Computed values

Q: What does r2SCAN give for Ir on Hf's site in monoclinic HfO2 (space group P21/c) (net spin 3 μB at charge +2 and 2 μB at charge +1, in a metastable form at charge +1) (remark: the spin is unsure; such energies were too low in their lab check)?
A: The vertical emission energy for radiative capture of an electron by the defect in charge state +2 is 3.42 eV.